{"formula": "ZrGeTe", "sg": "P4/nmm", "xc": "r2SCAN", "bulk modulus B0 [GPa]": 41}
{"formula": "rhombohedral CdCoTe2", "sg": "R3m", "xc": "PBEsol", "remark": "not the ground state", "ΔHf [eV atom⁻¹]": 0.03}
{"formula": "InGaSb2", "sg": "P3m1", "case": "-3% biaxial strain in the (0001) plane", "xc": "LDA", "lowest q = 0 optical phonon frequency ν_opt (minus sign if imaginary) [cm^-1]": 29.75}
{"formula": "orthorhombic TiO2", "sg": "Pnma", "case": "applied [100]–[001] shear of +2.25%", "xc": "GFN1-xTB (tight binding)", "remark": "doubtful: it relaxed to a cell whose proportions differ from the given one's by over 8%", "lowest q = 0 optical phonon frequency ν_opt (minus sign if imaginary) [cm^-1]": 17.30}
{"formula": "fluorite-type SnO2", "sg": "Fm-3m", "xc": "PBEsol", "remark": "doubtful: the gap is so narrow that the bands may be crossed or inverted", "calculated electronic band gap [eV]": 0.11, "experimental value": "SnO2 (rutile, P42/mnm): band gap 3.5 eV"}
{"formula": "spinel ZnGa2O4", "xc": "AM05", "calculated direct gap Eg,dir [eV]": 2.689}
{"formula": "tetragonal Cs2FeF4", "sg": "I4/mmm", "xc": "r2SCAN", "max. atomic spin moment ms [Bohr magnetons]": 3.680}
{"formula": "In2SSe2", "sg": "P3m1", "xc": "r2SCAN+D4", "remark": "doubtful", "hole effective mass mh* harmonically averaged over directions [mₑ]": 0.781}
{"formula": "hexagonal ordered Si0.5Ge0.5", "sg": "P6_3mc", "case": "(11-20) biaxial strain, ε = -4.5%", "xc": "SCAN", "E(ε) − E(0) [meV/atom]": 55.58, "avg. in-plane stress (+ = tension) [GPa]": -9.328}
{"formula": "CdTe", "case": "(001) biaxial strain, ε = -1.2%", "xc": "GW (G0W0 from LDA)", "calculated electronic band gap [eV]": 1.15, "experimental value": "unstrained CdTe (zinc blende, F-43m): band gap 1.5 eV"}
{"formula": "monoclinic Al6P2As3Sb", "sg": "Cm", "xc": "r2SCAN+D3(BJ)", "electron effective mass [mₑ]": 0.33}
{"formula": "VSiC2", "sg": "P3m1", "xc": "SevenNet-0 (machine-learned potential)", "elastic stiffness constant C44 [GPa]": 41.87, "Hill-averaged Poisson ratio": 0.373, "longitudinal wave speed cL in a polycrystal [km/s]": 8.246, "shear sound speed (polycrystalline) [km/s]": 3.705, "ΘD (elastic) [K]": 564.9}